DFT results

[RPBE] tetragonal Ti₅Te₄ (110) surface in #87 (remark: on (110), next to Ti): dissociative adsorption barrier of gas-phase NH₃ (RPBE) = 1.10 eV, RPBE energy barrier for NH₃ dissociation from the molecularly adsorbed state = 1.72 eV, ETS for NH₃ dissociation in RPBE = 1.097 eV
[r²SCAN] hexagonal Sc₂MgO in #194: shear modulus = 45 GPa, Young's modulus (Y) = 114 GPa
[HSE] wolframite indium niobate: calculated band gap = 4.81 eV
[r2SCAN+rVV10] Li2Ba2Se3 in R-3m: net magnetic moment μ = 0.00 μB/atom
[r2SCAN+U] monoclinic BiNi₂BP₂O₁₀ in #11, neutral V(O) center, O-rich: energy of formation = 4.76 eV
[r²SCAN] hexagonal TaNb₂AlB₈ (0001) surface in #191: surface energy = 1.34 J/m²
[HSE] rhombohedral SrCaO₂ in #166: formation energy per atom = -2.85 eV atom⁻¹
[r²SCAN] tetragonal beryllium diphosphide in #141: formation energy per atom = -0.33 eV atom⁻¹
[r²SCAN] beta-lithium gallate (110) surface: surface energy = 1.40 J/m²
[r²SCAN] Tb2PtCu in Pmc21: formation energy per atom = -0.86 eV atom⁻¹
[the study of adsorption in HSE06 (starting from r2SCAN's structures)] TiNiCu in I4mm, (110) surface: O adsorption energy (HSE06) = -0.92 eV, N adsorption energy (HSE06) = -1.13 eV, HSE06 adsorption energy difference ΔE_N* − ΔE_O* = -0.21 eV
[r2SCAN+rVV10] monoclinic Ti₆N₅ in #12: shear modulus = 164 GPa, Young's modulus (Y) = 404 GPa
[r²SCAN] rhombohedral NaBa₃TaO₆ in #167: formation energy per atom = -2.99 eV atom⁻¹
[GGA-PBEsol] orthorhombic Y₄CdS₂ (023) surface in #63: surface energy = 1.06 J/m²
[r2SCAN+rVV10] monoclinic Ag₂Al₂Te₃Se in #5, neutral V(Ag) center, Ag-rich: energy of formation = 0.62 eV
[GGA-PBEsol] hexagonal CaHf₃N₄ in #194: incompressibility = 222 GPa
[r2SCAN+rVV10] RbBiTe2 in R-3m: Wulff shape elongation = 1.11, degree of flatness of the equilibrium particle shape = 1, Wulff-averaged surface energy = 0.30 J/m², energy of formation for a particle 5 nanometres in size = -0.627 eV atom⁻¹
[r2SCAN+rVV10] FeV2Se5 in Cmcm: ρ_calc = 5.45 g/cm³, decomposition energy (negative if stable) = 59 meV atom⁻¹, atomisation energy per atom = 4.24 eV atom⁻¹, electronic DOS g(EF) = 0.39 per eV per atom
[r²SCAN] ScPt2In7 in I4/mmm, (105) surface: WF = 4.13 eV
[r²SCAN] Y3Au4Al7 in Immm, (010) surface: WF = 4.03 eV
[r²SCAN] monoclinic CuGa₅Se₈ in #5: formation energy per atom = -0.66 eV atom⁻¹
[r²SCAN] hexagonal Sc₃CdC₂ in #194: ρ_calc = 4.37 g/cm³, decomposition energy (negative if stable) = 12 meV atom⁻¹, atomisation energy per atom = 5.27 eV atom⁻¹, electronic DOS g(EF) = 0.31 per eV per atom
[r²SCAN] orthorhombic lanthanum monogermanide in #62 (remark: the magnetic order is undecided): maximum on-site magnetic moment = 0.07 μ_B, saturation magnetic polarisation Js = 0.00 T, abs((N_↑ − N_↓)/(N_↑ + N_↓)) at EF = 0.00 %, ferromagnetic stabilization energy relative to the lowest competing magnetic order = -3 meV per magnetic atom
[r²SCAN] orthorhombic Ta₂NbPd₃ (111) surface in #51: WF = 4.46 eV